Calculations on MoVP2 (P63/mmc, #194) with PET-OMat-S (machine-learned potential) yield a second-order elastic constant C44 of 198.6 GPa, a VRH Poisson's ratio of 0.205, a longitudinal sound velocity v_l (polycrystalline) of 7.639 km/s, a polycrystalline shear wave velocity of 4.651 km/s and a Debye temperature from elastic constants of 636.3 K.